First-principles data

In₅Ga₂As₇ [R3m, no. 160], keeping the In₅Ga₂P₇ lattice
functional: HSE06
calculated direct band gap: 0.956 eV